* HNMe2 adsorbed on bare Re(0001), 0.95 intact molecules per nm²: vdW-DF2 shortest bond from adsorbate N to surface Re 2.45 angstrom